{"compound": "wurtzite Al0.67Sc0.33N(0001) capacitor with short-circuited Pt(111) electrodes", "system": "8 cation planes thick, ordered alloy with zigzag chains of the rarer cation, fcc Pt strained to fit the film, single domain, with 1/3 O added for each outermost cation at its top interface, polarized toward the top interface", "method": "PBEsol on r²SCAN+rVV10 geometries", "remark": "not checked against measurements; an interface reacted; includes any change in the interface's reconstruction", "oxidation energy of the stoichiometric interface (relative to O2 at 0 K, uncorrected) [eV per O added]": -2.94}
{"compound": "a shorted capacitor of polar (Pca21) ZrO2 (001) between Ti-ended TiN(111) electrodes", "system": "8 cation planes thick, rock-salt TiN strained to fit the film, abrupt single-domain model, polarization counted from cubic fluorite, with 1/2 O added for each outermost cation at its top interface, polarized away from the top interface", "method": "PBEsol on r²SCAN+rVV10 geometries", "remark": "not checked against measurements; includes any change in the interface's reconstruction", "oxidation energy of the stoichiometric interface (relative to O2 at 0 K, uncorrected) [eV per O added]": -5.34}
{"compound": "zero-bias MIM junction of FE HfO2(001) (Pca2_1) with Mo(110) on both sides", "system": "8 cation planes thick, bcc Mo strained to fit the film, abrupt single-domain model, polarization counted from cubic fluorite, with 1/2 O added for each outermost cation at its top interface, polarized away from the top interface", "method": "LDA on r²SCAN+rVV10 geometries", "remark": "not checked against measurements; includes any change in the interface's reconstruction", "oxidation energy of the stoichiometric interface (relative to O2 at 0 K, uncorrected) [eV per O added]": -4.50}
{"compound": "ferroelectric o-phase (Pca21) HfO2 (001) layer between two grounded Ti-terminated TiN (111) contacts", "system": "8 cation planes thick, rock-salt TiN strained to fit the film, abrupt single-domain model, polarization counted from cubic fluorite, with 1/2 O added for each outermost cation at its top interface, polarized toward the top interface", "method": "spin-polarized r²SCAN+rVV10 on geometries relaxed without spin", "remark": "not checked against measurements; includes any change in the interface's reconstruction", "oxidation energy of the stoichiometric interface (relative to O2 at 0 K, uncorrected) [eV per O added]": -5.71}